Task: estimate the rMS-RPBEl result for Pt₂YP₂ [P4/nmm].
Answer: ΔHf -0.95 eV/atom

Task: estimate the HSE06 result for NbTlF₈ [Amm2] (remark: doubtful: two programs disagree under PBEsol).
Answer: imaginary refractive index (193 nm) 0.363